amorphous In2O3, In atom (bonded to 5 O; 2.76 Å from the defect) at an O vacancy holding two H (charge +2; as one H on metal and a hydroxyl; the missing O was bonded to 4 In; nearest metals In at 2.0 Å, In at 2.3 Å, In at 2.4 Å, In at 3.0 Å and In at 3.7 Å); DFT (r2SCAN) (remark: not checked against measurements; a learned potential made the glass; without the cell's charged background, about 0.2 eV higher per unit of positive charge; with the core hole its sign may differ); initial-state contribution to the In 1s binding energy shift from the average over In atoms in the defect-free film: 0.40 eV; initial-state indium 1s core-electron binding energy minus that of the same atom without the defect: 0.13 eV
Si0.5Ge0.5(100)-(2×1) with the dangling bond of every dimer atom saturated by one H, C atom (in C4H12HfO4; bonded to 3 H and O; C-O 1.46 Å) of reacted Hf(OMe)4 (inserted into a surface Ge-Si bond), 0.82 nm⁻² coverage; PBEsol ΔSCF on r2SCAN+rVV10 geometries (remark: not checked against measurements; one random arrangement of the alloy; other products may be lower; less sure, as electrons probably drifted into a level that the hole pulls down); C 1s core-electron binding energy shift (ΔCEBE) from C bonded to 3 H and O in an isolated Hf(OMe)4 molecule: -0.56 eV
the reaction SiBrCl* → SiCl* + Br* on Si-terminated HfSi(210) (axes b < c < a); rev-vdW-DF2 (remark: not checked against measurements); reaction energy with each species adsorbed separately: -0.22 eV
Cl at the Σ9 (114)[1-10] symmetric tilt grain boundary in fcc Cu, substituting for Cu 2.1 Å from the boundary plane, one solute atom per 1.08 nm²; DFT (r2SCAN) (remark: this method missed its lab check); segregation energy from substitutional solution in bulk copper (negative when the solute is bound): -0.28 eV